First-principles data

Formula & Space group & System & Functional & Remark & Result \\
\hline
tetragonal HfGeO4 & No. 88 & - & r²SCAN+D3(BJ)-ATM & - & average electronic part of the relative permittivity 4.334; static refractive index n(0) averaged over directions 2.082; signed birefringence (nε − nω) -0.058 \\
Sc2PBi & P63/mmc & - & r²SCAN+SOC & - & DOS near EF (about ±0.2 eV) 0.459 states/eV per atom \\
orthorhombic Cd2Hg2SSeTe2 & No. 38 & - & SCAN & doubtful: it includes the strain energy of another functional's geometry & mixing energy relative to Hg4SSeTe2 and Cd4SSeTe2 in the Amm2 structure 5.472 meV/atom \\
Sc2C & P-3m1 & -1% biaxial strain in the (0001) plane & DFT-PBEsol & - & DOS near EF (about ±0.2 eV) 0.873 states/eV per atom; average vF 2.164 10⁵ m/s; energy difference ΔE with respect to the unstrained lattice 2.675 meV/atom; half-trace of the in-plane stress tensor (compression negative) -2.561 GPa \\